Calculations on the sodium barium neptunium oxide NaBa₂NpO₆ in C2/m with DFT-r2SCAN yield a formation energy relative to the convex hull of 0.0 meV atom⁻¹, a cohesive energy of the solid of 5.57 eV per atom, a density of 6.59 g/cc and a formation enthalpy with spin-orbit coupling of -2.958 eV per atom.
With DFT-r2SCAN, we obtain for LaCuSi2 in Cmcm a ΔHf of -0.65 eV per atom.
With DFT-r2SCAN, we obtain for NaAlP2O7 in P21/c an elastic constant C46 of -4.5 GPa.
Calculations on the rhodium aluminum silicide Rh₅Al₂Si in Pbam with DFT-r2SCAN yield a Rh 4d PDOS at EF (states/eV/Rh atom) of 0.53, an Al 3p PDOS at EF (states/eV/Al atom) of 0.048 and a Si 3p PDOS at EF (states/eV/Si atom) of 0.086.
With r²SCAN+rVV10, we obtain for CsSeCN in Pnma a hole effective mass along the a axis of 1.2 m₀ and a hole effective mass along the c axis of 8.6 m₀.
Calculations on PbFCl-type praseodymium oxychloride in P4/nmm with DFT-r2SCAN yield an average volume of praseodymium atoms by Bader partitioning of 17.9 Å^3, an average volume of oxygen atoms by Bader partitioning of 13.0 Å^3 and an average volume of chlorine atoms by Bader partitioning of 26.5 Å^3.
With DFT-r2SCAN, we obtain for Zr₃C₂As in P6₃/mmc a real permittivity ε′ at 633 nm of 6.0 and an ε″(633 nm) of 29.
With DFT-r2SCAN, we obtain for YAg2Zn2 in C2/m an abs. cross section per particle volume (small sphere in water, 400–700 nm) of 17 μm²/μm³ and an abs. cross section per particle volume (small sphere in water, 700–1350 nm) of 6.0 μm²/μm³.
With DFT-r2SCAN, we obtain for TiV4Mo5 in P4/mmm (remark: metallic, and in good metals electrons carry most of the heat) a K/G of 5.09, a longitudinal sound velocity vL of 5.79 km s⁻¹, a transverse elastic wave velocity vt of 2.28 km s⁻¹, a mean acoustic wave velocity of 2.59 km s⁻¹, a θ_Debye of 315 K and an amorphous limit of the lattice thermal conductivity of 0.97 W m⁻¹ K⁻¹.
Calculations on KNaPo in Pnma with r²SCAN+rVV10 yield a volume of 35.5 Å³/atom.
With DFT-r2SCAN, we obtain for the yttrium manganese carbide YMnC₂ in Amm2 a modulus of rigidity (G) of 99.5 GPa, a Young's modulus of 242 GPa, a Poisson's ratio ν of 0.22, a density of 5.45 g/cc, an incompressibility K of 133 GPa and a universal anisotropy index A^U of 0.37.
With DFT-HSE06, we obtain for the rubidium yttrium uranium telluride Rb₃Y₂UTe₆ in C2/m a computed Eg^dir of 1.44 eV.
Calculations on FeCoPt2 in Cmmm with DFT-r2SCAN yield an unsigned on-site spin magnetic moment (Fe, w/ SOC) of 3.34 μB, an unsigned on-site spin magnetic moment (Co, w/ SOC) of 2.19 μB, an unsigned on-site spin magnetic moment (Pt, w/ SOC) of 0.40 μB and a net spin magnetisation including spin-orbit coupling of 6.08 μB per formula unit.
Calculations on the Cu-In-Ga compound CuInGa₃ in P2₁/m with DFT-r2SCAN yield a real permittivity ε′ at 633 nm of -38 and an ε″(633 nm) of 30.
With DFT-r2SCAN, we obtain for the Sr-Ni-Sn compound SrNiSn₂ in Cmcm a NN Ni–Sn separation of 2.51 angstrom and a NN Sr–Sn separation of 3.44 angstrom.
With r²SCAN+U, we obtain for the cesium magnesium manganese oxide CsMg₄Mn₆O₁₅ in Im3̄m a Vzz at the Cs nucleus of 0.00 ×10²¹ V/m², a Vzz at the Mg nucleus of 1.08 ×10²¹ V/m², a ηQ(Mg) of 0.00, a magnitude of the Mg quadrupole coupling constant of 5.18 MHz, a highest-frequency Mg NQR line of 1.55 MHz and a Vzz at the Mn nucleus of 2.14 ×10²¹ V/m².
With DFT-r2SCAN, we obtain for PdSn3 in Cmce an imaginary part of the interband dielectric function at 0.5 eV of 111, an imaginary part of the interband dielectric function at 0.75 eV of 79, an imaginary part of the interband dielectric function at 1 eV of 62, an imaginary part of the interband dielectric function at 1.25 eV of 52, an imaginary part of the interband dielectric function at 1.5 eV of 45 and an imaginary part of the interband dielectric function at 2 eV of 34.
Calculations on the europium neptunium nitride EuNp₄N₅ in R3̄m with DFT-r2SCAN yield a volume of 15.4 Å³/atom.
Calculations on the Hf-Ni-Pt-Zn compound Hf₃Ni₂PtZn₃ in P6̄2m with DFT-r2SCAN yield an unscreened Drude plasma frequency ħω_p of 4.00 eV, a lowest unscreened intraband plasma energy over electric-field directions of 3.31 eV, an energy of the lowest plasmon mode of 13.86 eV, a solar absorptance of an opaque sample of 43 %, a luminous transmittance T_lum for a 10 nm thin film of 18 % and a hyperbolic spectral bandwidth Δ(ħω) of 0.00 eV.
Calculations on Sb2O3 in C2/m with r²SCAN+rVV10 yield an elastic constant C46 of -3.3 GPa.
With DFT-HSE06, we obtain for BaBiAsO₆ in P312 a computed band gap of 3.19 eV.
With r²SCAN+rVV10 shifted to the HSE06 gap, we obtain for Na3PaPu3Te8 in R-3m a zero-frequency electronic refractive index of 2.51, an electronic contribution to the dielectric constant of 6.31, an optical constant n at 589 nm of 2.80, a zero-frequency electronic birefringence Δn(0) of 0.311, a Δn(589 nm) of 0.570 and a threshold energy for direct absorption of 1 per micrometer of 1.93 eV.
Calculations on the Ba-Pd-Au compound Ba₃Pd₃Au in C2/m with DFT-r2SCAN yield a ΔHf of -0.62 eV per atom.
Calculations on Cs₂HgP₂S₆ in R3̄m with r²SCAN+rVV10 yield a volume of 26.4 Å³/atom.
Calculations on RbAsSe2 in C2/c with r²SCAN+rVV10 yield a computed Eg^dir of 1.93 eV.
With DFT-r2SCAN, we obtain for CoPd2Sn4 in R-3m an elastic constant C11 of 120 GPa, an elastic constant C12 of 64.1 GPa, an elastic constant C13 of 88.5 GPa, an elastic constant C33 of 149 GPa, an elastic constant C44 of 52.2 GPa and an elastic constant C14 of 9.2 GPa.
With DFT-r2SCAN, we obtain for the lanthanum nickel silicide LaNi₉Si₂ in I4₁/amd a modulus of rigidity (G) of 80.7 GPa, a Young's modulus of 210 GPa, a Poisson's ratio ν of 0.30, a density of 8.13 g/cc, an incompressibility K of 179 GPa and a universal anisotropy index A^U of 0.01.
With DFT-r2SCAN, we obtain for KZrS2 in R-3m a Vzz at the K nucleus of -2.90 ×10²¹ V/m², a ηQ(K) of 0.00, a magnitude of the K quadrupole coupling constant of 4.23 MHz, a highest-frequency K NQR line of 2.11 MHz, a Vzz at the Zr nucleus of -1.84 ×10²¹ V/m² and a ηQ(Zr) of 0.00.
With DFT-r2SCAN, we obtain for Cu4NiS4 in I-42m an average volume of copper atoms by Bader partitioning of 12.6 Å^3, an average volume of nickel atoms by Bader partitioning of 10.8 Å^3 and an average volume of sulfur atoms by Bader partitioning of 21.3 Å^3.
Calculations on the rubidium calcium copper fluoride Rb₃CaCu₂F₉ in C2 with r²SCAN+U yield an average volume of rubidium atoms by Bader partitioning of 23.2 Å^3, an average volume of calcium atoms by Bader partitioning of 11.2 Å^3, an average volume of copper atoms by Bader partitioning of 9.0 Å^3 and an average volume of fluorine atoms by Bader partitioning of 14.2 Å^3.
With r²SCAN+rVV10, we obtain for RhAsS₄ in C2/m a ΔHf of -0.36 eV per atom.
Calculations on PbGa2Sb2O7 in R32 with DFT-r2SCAN yield a volume of 17.1 Å³/atom.